an unsupported (111) nanosheet comprising 5 cationic layers of orthorhombic Pca21-Hf<sub>0.5</sub>Zr<sub>0.5</sub>O<sub>2</sub> (c as the polar axis, Hf layers alternating with Zr layers, each surface carrying 1 adsorbed HF per 45 Å²) was studied in r2SCAN+rVV10 (remark: not checked against measurements), where its interlayer spacing between cation layers 1 and 2 (numbered from the positively polarized surface) equals 2.904 Å, its interlayer spacing between cation layers 2 and 3 (numbered from the positively polarized surface) equals 2.974 Å, its interlayer spacing between cation layers 3 and 4 (numbered from the positively polarized surface) equals 2.975 Å and its interlayer spacing between cation layers 4 and 5 (numbered from the positively polarized surface) equals 2.956 Å.

Within HSE06, the V_O+H complex in a-GaZnO with Ga:Zn = 1:1 (mean over 4 sites with 1×Ga + 2×Zn around each) (remark: a learned potential made the glass; not checked against measurements; the RPA puts such levels lower in energy; some of its traps are shallow in r2SCAN, and may ionise in a larger cell) is found to have an E<sub>c</sub> − ε(+1/-1) of -0.09 eV and a thermodynamic transition level ε(+1/-1) measured downwards from the CBM, after any downhill hop in each charge state of -0.10 eV.